amorphous In-Ga oxide (In:Ga = 2:1), In atom (bonded to 6 O; 3.55 Å from the defect) at an O vacancy holding two H (charge 0; as two H on metals; the missing O was bonded to 2 In and 2 Ga; nearest metals Ga at 2.0 Å, Ga at 2.0 Å, In at 2.6 Å, In at 2.6 Å and Ga at 3.5 Å)
functional: LAK on r2SCAN geometries
remark: such values missed their lab check, which had only other elements; a learned potential made the glass
indium-115 quadrupolar coupling C_Q: 365 MHz

amorphous In-Zn oxide (In:Zn = 5:1), In atom (bonded to 6 O; 3.86 Å from the defect) at interstitial H (charge -1; as H on metal; nearest metals In at 1.8 Å, Zn at 1.9 Å, In at 2.8 Å, Zn at 2.9 Å and In at 2.9 Å)
functional: HSE06 on r2SCAN geometries
remark: such values missed their lab check, which had only other elements; a learned potential made the glass; usually not the lowest form at this charge
indium-115 quadrupolar coupling C_Q: -241 MHz

amorphous oxide with a metal composition of In:Ga:Zn = 3:2:1, In atom (bonded to 6 O at 2.10 to 2.34 Å), non-defective cell, melt-quench realization 5
functional: r²SCAN
remark: such values missed their lab check, which had only other elements; a learned potential made the glass
indium-115 quadrupolar coupling C_Q: 207 MHz
ηQ: 0.49

amorphous In-Zn oxide (In:Zn = 2:1), In atom (bonded to 5 O; 3.09 Å from the defect) at an O vacancy holding one H (charge +1; as H on metal; the missing O was bonded to 3 In; nearest metals In at 2.0 Å, In at 2.3 Å, In at 2.4 Å, In at 3.1 Å and In at 3.2 Å)
functional: HSE06 on r2SCAN geometries
remark: such values missed their lab check, which had only other elements; a learned potential made the glass; the structure isn't a minimum in HSE06
indium-115 quadrupolar coupling C_Q: 137 MHz

amorphous In-Ga oxide (In:Ga = 1:2), In atom (bonded to 5 O; 2.54 Å from the defect) at an O vacancy (charge +2; the missing O was bonded to 1 In and 2 Ga; nearest metals Ga at 1.7 Å, Ga at 2.0 Å, In at 2.5 Å, Ga at 3.0 Å and Ga at 3.0 Å)
functional: HSE06 on r2SCAN geometries
remark: such values missed their lab check, which had only other elements; a learned potential made the glass
indium-115 quadrupolar coupling C_Q: 252 MHz